Crystal, Space group, Case, Method, Remark, Calculated bandgap [eV], observed
ordered CdSe0.5S0.5, P3m1, 2 + 2 superlattice, LDA, -, 0.46, -
zinc-blende gallium antimonide, -, "+2.4% biaxial strain in the (111) plane, other dimensions held", sX-LDA, doubtful: the gap is so narrow that the bands may be crossed or inverted, 0.06, "unstrained GaSb (zinc-blende, F-43m): band gap = 0.68 eV (direct)"
Cu5Al, F-43m, -, PBEsol, -, 0.00, -
SrCu2Te2, Fmmm, -, HSE06, -, 1.19, -